Computed values

compound	space group	system	theory	remark	result
Li2AgAs	Cmcm	-	HSE06 hybrid DFT	-	calculated band gap 0.5 eV
Ag3PS4	Pmn21	-	r2SCAN+D4	-	formation energy -0.3 eV/atom
tetragonal Hg2Cd	I4/mmm	-	r2SCAN meta-GGA	-	net magnetic moment 0.0 μB/atom
orthorhombic MgIn2S4	Imma	gap: G0W0, wavelength: 450, thickness: 500	r2SCAN with independent particles and G0W0's gap	-	spread of the onset of absorption between polarisations 0.22 eV; absorption coefficient at 450 nm 3.67 per μm; limiting solar efficiency of a film 500 nm thick 11.9 %; electronic permittivity by independent particles 5.71
tetragonal Ba3Y2O6	I4/mmm	-	DD-r2SCANH with spin-orbit coupling	-	excess of the least direct gap over the band gap by DD-r2SCANH 0.00 eV
cubic Sr2TiSiO6	Fm-3m	-	HSE06 hybrid DFT	-	calculated band gap 4.0 eV
tetragonal ordered Cd0.5Zn0.5S	I-42d	-	r2SCANh	-	calculated band gap 2.6 eV
tetragonal Rb5Mn3F14	I4/mmm	-	r2SCAN+U	the magnetic order is undecided	net magnetic moment 0.2 μB/atom